DFT results

CHGNet 0.3.0 (machine-learned potential) predicts that argutite (germanium dioxide) (-2.4% biaxial strain parallel to (001)) has a lowest optical phonon frequency at Γ (imaginary shown as negative) of 80.10 cm⁻¹.